First-principles data

With hybrid DFT (HSE06), we obtain for substitutional W on the C site (WC) in 4H-silicon carbide (Wyckoff position 2b at (1/3, 2/3, 0.44)) (remark: further charges may be stable) a (1-/0) defect level above the top of the valence band of 2.99 eV and a (1-/0) defect level below the bottom of the conduction band of 0.15 eV. With hybrid DFT (HSE06), we obtain for O vacancy in C9H6CrO3 (space group P21/m) (site 4f at 0.43 0.06 0.28) a (1-/0) defect level above the top of the valence band of 4.02 eV and a (1-/0) defect level below the bottom of the conduction band of 0.15 eV.